First-principles data

Compound, Case, Theory, Remark, Final-state contribution to the O 1s core-level shift relative to the substrate peak [eV]
"ZnO(0001) (wurtzite, hydroxylated, 5.6 bridging OH/nm²)", "O atom (in C4H9O; bonded to C, and to 2 Zn of the surface) of the adsorbed product of the step OH* + tBuOH → OtBu* + H2O, surface coverage 0.92 nm⁻²", r²SCAN ΔSCF on r²SCAN+rVV10 geometries, the slab has an unscreened polarization field; the product may have lower forms, 0.49